compound, symmetry, case, theory, remark, strain perpendicular to the (001) plane [%]
Sn₂Ge₂S₃Se, Cm, -1% (001) biaxial strain, PBEsol, -, 0.688
CaZr2Ir2, I4/mmm, +3% biaxial strain in the (001) plane, r2SCAN, -, -3.209
Zn₃Co₆Si₂Ge, Cmmm, -2% (001) biaxial strain, r2SCAN, -, 3.709
Na2HgSe2, I4/mmm, -0.8% biaxial strain in the (001) plane, r2SCAN, -, 0.147
Ge2STe3, Cm, +0.8% biaxial strain in the (001) plane, r²SCAN+D3(BJ), doubtful: a label or description may not fit the structure that was computed, 0.130
Ir3In2Al, P4/mmm, +1.2% biaxial strain in the (001) plane, r2SCAN, -, -1.383
α-VSr₂O₄, -, +2% (001) biaxial strain, r2SCAN, -, -1.676
zirconium germanate, I4₁/amd, +0.5% (001) biaxial strain, r2SCAN, -, -0.324